First-principles data

Within r2SCAN ΔSCF on r2SCAN+rVV10 geometries, a surface Cu atom (bonded to O, and to O of the adsorbate; 0.6 Å below the adsorbate-free surface's top heavy atom) beside intact adsorbed MeOH on clean Cu2O(111) (coverage 0.81 per nm²) (remark: its lab check passed, but had no case like this; another termination may be more stable; the surface is metastable, as it has a lower form; includes a rearrangement of the slab; its calibration, in a metal, may not carry over; less sure for a transition metal in a compound) is found to have a core-level Cu 2p3/2 binding energy (from the vacuum level of the adsorbate-free surface, calibrated to one measured line) of 937.69 eV. A Zn atom (bonded to 4 O; 3.32 Å from the defect) at an O vacancy (charge +2; the missing O was bonded to 4 In; nearest metals In at 2.2 Å, In at 2.3 Å, In at 2.4 Å, In at 2.8 Å and Zn at 3.2 Å) in a-In-Zn-O (cation ratio In:Zn = 1:1) was studied in r²SCAN (remark: not checked against measurements; a learned potential made the glass; without the cell's charged background, about 0.2 eV higher per unit of positive charge; with the core hole its sign may differ), where its initial-state Zn 1s binding-energy shift (relative to its element's mean in the defect-free film) equals 0.53 eV and its initial-state Zn 1s binding-energy shift (relative to the same atom without the defect) equals 0.20 eV. The 90 O atoms in amorphous In-Ga-Zn oxide (In:Ga:Zn = 2:1:3) (defect-free, quenched sample 6) was studied in r2SCAN with semicore states (remark: such values missed their lab check; a learned potential made the glass), where its mean size of the quadrupole coupling C_Q of ¹⁷O (over all) equals 3.06 MHz, its mean size of the quadrupole coupling C_Q of ¹⁷O (over the 22 bonded to 3 metals) equals 4.63 MHz, its mean size of the quadrupole coupling C_Q of ¹⁷O (over the 65 bonded to 4 metals) equals 2.58 MHz and its mean size of the quadrupole coupling C_Q of ¹⁷O (over the 3 bonded to 5 metals) equals 1.85 MHz. Within PBE0-D3(BJ)//ωB97X-D3(BJ), the gas-phase insertion SiCl4 + GeH2 → GeH2ClSiCl3 (remark: the same calculation in ωB97M-V missed its lab check on activation energies) is found to have an activation enthalpy at 298 K (from separated reactants, singlet path) of -7.1 kJ/mol. the intermediate in the aqueous cleavage of the Si-C bond of SiF3-C2H5 (a cluster model of a low-k film, as made or after a plasma) by F⁻ (3 further explicit waters, etchant at 1 mol/L, associative path; at this point: adduct) was studied in B3LYP-D4/C-PCM, where its Si-C distance (bond to the leaving group) equals 1.899 Å, its Si-O distance (new bond) equals 2.094 Å and its angle between the new bond and the bond to the leaving group equals 178 degrees. Within HSE06 + one-dimensional multiphonon theory, the (V_O + Ag_Zn) complex in wurtzite zinc monoxide in #186 (net spin 0 μB at charge +1 and 1 μB at charge 0) (remark: one charge is never the lowest (negative U); other routes probably dominate; such values missed their lab check badly, and real capture can be far faster) is found to have a direct multiphonon capture cross-section at 300 K (hole capture at charge 0) of 1e-19 cm², a direct multiphonon capture cross-section at 150 K (hole capture at charge 0) of 2.4e-20 cm², a direct multiphonon capture cross-section at 450 K (hole capture at charge 0) of 2.9e-19 cm², a direct multiphonon capture coefficient at 300 K (hole capture at charge 0) of 9.2e-13 cm³/s and an activation energy of the capture cross-section near 300 K (hole capture at charge 0) of 0.06 eV. the reaction Cu(hfac)(cod)* → Cu(cyclo[CH2CH2CHCHCH2CHCHCH])(hfac)* + H* on Al-terminated θ-CuAl2(001) precovered with 1.6 CH3CH(CH2)CH3 per nm² (1.83 nm² cell, cod: 1,5-cyclooctadiene, hfac: hexafluoroacetylacetonate) was studied in RPBE//rev-vdW-DF2 (remark: the layer has a lower arrangement that the search missed; the clean surface's value is doubtful; it binds differently on the clean surface), where its energy of the transition state less that on the clean surface, both relative to the gas equals 0.73 eV. Ru_Cd in zinc-blende cadmium(II) telluride (net spin 0 μB at charge +2 and 1 μB at charge +1) was studied in HSE, where its mass-weighted displacement ΔQ between the charge states (+2/+1) equals 5.55 amu^½ Å and its largest displacement of an atom between the charge states (+2/+1) equals 0.20 Å. Within r2SCAN+rVV10, Ga2S2Se monolayer, α-In2Se3 structure, sulfur-gallium-sulfur-gallium-selenium from the bottom (the polar form is the one with its fourfold metal below, uniform polarization reversal at fixed lattice, starting with the fourfold metal below and sixfold above, s is the path length over all atoms) (remark: not checked against measurements) is found to have an energy relative to the start at s = 2.36 Å of 81.1 meV per 5-atom cell, an energy relative to the start at s = 2.75 Å of 82.9 meV per 5-atom cell, an energy relative to the start at s = 3.06 Å of 79.7 meV per 5-atom cell, an energy relative to the start at s = 3.33 Å of 71.1 meV per 5-atom cell, an energy relative to the start at s = 3.65 Å of 52.8 meV per 5-atom cell and an energy relative to the start at s = 3.96 Å of 36.3 meV per 5-atom cell. Within r²SCAN, Au dissolved in tungsten monocarbide in #187 (rich limits set by the pure elements or spontaneous vacancies, ignoring other compounds) (remark: this method missed its lab check) is found to have an equilibrium activation energy of diffusion by W vacancies, from its most stable site (W-rich) of 9.58 eV and an equilibrium activation energy of diffusion by W vacancies, from its most stable site (C-rich) of 9.12 eV. HI adspecies on the Al termination of NiAl(100) was studied in rev-vdW-DF2 (remark: this method missed its lab check; some starts fell apart, so it may be short-lived), where its adsorption energy (negative if bound) equals -0.31 eV. Within PBE0-D3(BJ) on r2SCAN+rVV10 geometries, the reaction Ta-N + H2 → Ta-H + H-N of one molecule with one Ta-N bond in amorphous Ta3N5 (at one 2.01 Å bond picked as typical, with the attacked Ta bonded to 6 N, and the leaving N to 4 Ta at angles of 87°, 94° and 152° to the bond) (remark: a learned potential made the glass; the attacked bond doesn't fully break) is found to have a calculated gap of the cell at Γ (at the transition state) of 2.83 eV and a calculated gap of the cell at Γ (in the product) of 2.87 eV. Within r2SCAN+rVV10 on rev-vdW-DF2 geometries, an ordered monolayer of the phosphonic acid C11H26NO3P (R-PO(OH)2 → RPO3H* + H*, R = 11-aminoundecyl, H* on a surface anion) on pristine (110) surface of rutile TiO2 (remark: this kind of calculation missed its lab check; sensitive to the slab's thickness; at one density or more, not every molecule is bonded to the surface; at one density or more, protons moved, so the layer isn't quite the equation's product) is found to have a packing density with the lowest energy per molecule (out of 2.61, 3.49 and 5.23) of 2.61 molecules/nm². Ti diffusing interstitially in tantalum(III) nitride in #189 was studied in optB86b-vdW on r2SCAN geometries (remark: not checked against measurements; may not be converged with the cell's size), where its solution energy at the highest saddle (against bulk Ti) equals 9.02 eV. A Ga atom (bonded to 4 O; 3.53 Å from the defect) at an O vacancy with one H 2.3 Å away (charge -1; as H on metal; the missing O was bonded to 3 Ga; the metals nearest to the vacant site are Ga at 1.0 Å, Ga at 1.7 Å, Ga at 3.0 Å, Ga at 3.5 Å and Ga at 3.6 Å) in amorphous Ga2O3 was studied in HSE06 on r2SCAN geometries (remark: such values missed their lab check; a learned potential made the glass; metals trap two of the electrons; includes a lasting rearrangement of the glass), where its quadrupole coupling C_Q of ⁷¹Ga equals 11.9 MHz. Within PBEsol ΔSCF on HSE06 geometries, a Si atom (bonded to 4 O at 1.61 to 1.62 Å; bonded to the added O; 4.7 Å into the amorphous SiO2 from the interface) at interstitial O (charge -1; spin moment 1 μB; 4.1 Å into the amorphous SiO2 from the interface) in a stack of SiO2 on Si(001) under 1.5% biaxial compression (remark: atoms' shifts narrowly missed their lab check; one small model of the interface; includes a wider rearrangement of the stack; atoms move off their sites; a lower structure may be missing; the frozen core made Si's shifts 12% too large in test molecules; includes this model's interface dipole; not converged with the cell's size) is found to have an initial-state part of the Si 2p shift (relative to the mean line inside the Si without the defect) of 1.28 eV. Within TASK on r2SCAN+rVV10 geometries, an MFM capacitor at V = 0 (film: Pca21 ZrO2 (001), both electrodes: Mo (110)) (8 cation planes thick, bcc Mo strained to fit the film, abrupt single-domain model, polarization counted from cubic fluorite, with 1/2 F added for each outermost cation at its top interface, polarized away from the top interface) (remark: not checked against measurements) is found to have a shift of the top interface's electron barrier from the stoichiometric interface's of 0.04 eV. Within HSE, the (F_i + Mn_Ga) complex in hexagonal gallium mononitride (in its lowest form at each charge) (remark: not checked against measurements) is found to have a change in formation energy at a hydrostatic volume change of -1.5% (charge 0) of 130 meV, a change in formation energy at a hydrostatic volume change of +1.5% (charge 0) of -126 meV, a change in formation energy at -2% biaxial strain in the (001) plane (charge 0) of 160 meV, a change in formation energy at +2% biaxial strain in the (001) plane (charge 0) of -176 meV, a change in formation energy at -1% strain under uniaxial stress along [100] in the most favourable orientation (charge 0) of 9 meV and a change in formation energy at +1% strain under uniaxial stress along [100] in the most favourable orientation (charge 0) of -38 meV. Within r2SCAN+rVV10, rock salt ZnO with Li on 25% of the cation sites and Y on 25% of the cation sites (stress-free, one quasi-random Zn24Li12Y12O48 cell) is found to have an effective coordination number of Zn of 5.5, a mean bond length of Zn of 2.137 Å, an effective coordination number of Y of 5.8, a mean bond length of Y of 2.238 Å, an effective coordination number of Li of 4.4 and a mean bond length of Li of 2.126 Å. Within r2SCAN+rVV10, Pca2₁ HfO2 with 12.5% Cr on cation sites, compensated by vacancies on 3.12% of O sites (stress-free, one quasi-random Hf28Cr4O62 cell, uniform polarization reversal with the polar and spacer layers swapping roles) (remark: another path to the same state is lower) is found to have a volume per cation site (at the transition state) of 34.76 Å³ and a calculated band gap (at the transition state) of 1.42 eV. A Ga atom (bonded to 5 O; 3.92 Å from the defect) at interstitial H (charge -1; as H on metal; nearest metals Ga at 1.5 Å, Ga at 2.5 Å, Ga at 2.8 Å, Ga at 2.9 Å and Ga at 2.9 Å) in a-Ga-Zn-O (cation ratio Ga:Zn = 5:1) was studied in LAK on r2SCAN geometries (remark: such values missed their lab check; a learned potential made the glass; usually not the lowest form at this charge; includes a lasting rearrangement of the glass), where its quadrupole coupling C_Q of ⁷¹Ga equals -12.8 MHz. Within TASK on r2SCAN geometries, Pmc21 MgZnO2 doped with 1.3×10^21 cm^-3 W on Mg sites (6.25% substitution) (ordered alloy, periodic array of neutral dopants, at the undoped r2SCAN lattice, site symmetry m, no spin-orbit coupling) (remark: not checked against measurements; another form is close in energy, and other methods may prefer it) is found to have a calculated mean energy of the lowest majority-spin impurity band in the gap (above the valence band edge) of 2.56 eV, a calculated bottom of the lowest majority-spin impurity band in the gap (above the valence band edge) of 2.35 eV, a calculated top of the lowest majority-spin impurity band in the gap (above the valence band edge) of 2.63 eV, a filling of the lowest majority-spin impurity band in the gap of 100 %, a share on W of the lowest majority-spin impurity band in the gap of 56 % and a share on W's neighbors of the lowest majority-spin impurity band in the gap of 18 %. The band of the symmetric N-C stretch of CH3 bonded to N (one mode per cell) at the reacting site after the step SiMe3(NMe2) → SiMe3* + NMe2* on bare Cu(100) (1.0 nm² cell) was studied in r2SCAN+rVV10 (remark: the product may have lower forms), where its mean length of the stretching bonds equals 1.463 Å and its Cartesian force constant between the bond's two atoms (along the bond) equals 18.6 eV/Å². The F-O pair (F off-centre on a vacant Si site and O off-centre on a vacant Ni site) in nickel monosilicide in #62 (MnP type structure, 96-site supercell, 4.47 Å apart, on lattice sites 4.04 Å apart, sharing no host neighbours, F beside 3 Ni, O beside 3 Si) was studied in PBEsol on rescaled r2SCAN geometries (remark: not checked against measurements; may include binding to the vacancies beside the guests; the interaction reaches far, so further shells and periodic images may matter), where its binding energy (positive if they attract) equals -0.099 eV. Pb on Cd's site in Mg3CdTe4 in P-43m (an ordered alloy) was studied in HSE (remark: spin-orbit coupling matters here, and is left out; the host's gap may be too narrow), where its transition level above valence band (+1/0) equals 0.78 eV and its transition level below conduction band (+1/0) equals 1.98 eV. Within RPBE on rescaled rev-vdW-DF2 geometries, subsurface interstitial F under the Si-terminated Mo3Si(110) surface (the most weakly bound atom of an adsorbed layer of 10.3 F atoms/nm² (7 per cell), with the others left on the surface, most stable site up to 2.15 Å deep) (remark: the same calculation in rev-vdW-DF2 missed its lab check on pure metals; reference state: metastable, as a structure with another adatom moved lies lower) is found to have an energy relative to F on the surface of 4.98 eV. Within PBEsol on HSE06 geometries, the (V_Mg + Ga_Mg) complex in rock-salt magnesium monoxide (charge +1, spin 1, about C2v symmetry, nucleus: O with 5 Mg at 2.14 to 2.23 Å, with the most spin, mean of 2 alike) is found to have an isotropic ¹⁷O hyperfine coupling a of -11.7 MHz, an axial ¹⁷O hyperfine coupling b (A∥ = a + 2b) of -35.3 MHz, a quadrupole coupling eQVzz/h of ¹⁷O of -8.22 MHz and a net spin on the atom (in its Voronoi cell) of 0.484 electrons. CoSi2(111) with an Si-Co-Si surface trilayer, originally bare, with an adsorbed I density of 8.2 atoms nm⁻² (1.10 nm² cell) was studied in r2SCAN+rVV10, where its number of broken back bonds in the cell equals 0. Within PBEsol on HSE06 geometries, Rh_Hf in m-hafnium(IV) oxide (charge -2, spin 1/2, about C1 symmetry, nucleus: Rh with 5 O at 2.02 to 2.20 Å, part of the defect and with the most spin) is found to have a net spin on the atom (in its Voronoi cell) of 0.749 electrons. Hf0.5Zr0.5O2 (polar orthorhombic, No. 29) doped with La on 6.25% of cation sites and H on 3.12% of anion sites (stress-free, one quasi-random Hf15Zr15La2O62H2 cell) was studied in r²SCAN (remark: not checked against measurements), where its calculated band gap (counting any defect levels) equals 4.48 eV. Within ωB97M-V//r2SCAN+rVV10, CH4/α-cristobalite SiO2(101) with 4.9 Cl nm⁻² (coverage 0.61 per nm², intact) (remark: not checked against measurements) is found to have an adsorption energy (negative if bound) of -0.16 eV. An ordered monolayer of the phosphonic acid C18H39O3P (R-PO(OH)2 → RPO3H* + ½ H2, R = octadecyl) on bare (0001)-oriented cobalt surface (4.76 molecules per nm², 1 per cell) was studied in r2SCAN+rVV10 on rev-vdW-DF2 geometries (remark: not checked against measurements), where its reaction energy per molecule (from the uncoated surface and the gas, negative if favourable) equals -3.27 eV and its work function of the uncoated surface equals 5.12 eV.